We ran r²SCAN on Y3TaN4 (Cmmm) and found that its energy given off on taking up solid Cu is 0.00 eV per Cu atom and its mass that the first step takes up as Cu is 0.0 %.